Computed values

* AlN, K_{Al} defect, charge +1, spin 3/2, about C3v symmetry, nucleus: N with 3 Al at 1.89 to 1.91 Å and 1 K at 2.33 Å, with the most spin, mean of 3 alike: DD-PBE0 on HSE06 geometries (remark: a state with opposed spins is lower; the ground state is unsure) isotropic ¹⁴N hyperfine coupling a 7.54 MHz, axial ¹⁴N hyperfine coupling b (A∥ = a + 2b) 12.7 MHz, quadrupole coupling eQVzz/h of ¹⁴N 5.32 MHz, net spin on the atom (in its Voronoi cell) 0.802 electrons